Computed values

K3NbO4 in Pmn21, No. 31
functional: GW (G0W0@r2SCAN)
theoretical energy gap: 6.29 eV